First-principles data

Th3Ni8Ge8 in I4/mmm / DFT (r2SCAN) / net magnetization: 0.00 μ_B/atom
iron ruthenium silicide FeRuSi₂ in P2₁ / DFT (r2SCAN) / net magnetization: 0.00 μ_B/atom